Computed values

With r2SCAN with semicore states, we obtain for an O atom (bonded to 2 In and 1 Ga at 1.87 to 2.15 Å) in amorphous InGaZnO4 of low density (5.24 g/cm³) (defect-free, quenched sample 8) (remark: such values missed their lab check; a learned potential made the glass) a nuclear quadrupole coupling constant C_Q of ¹⁷O of 5.69 MHz.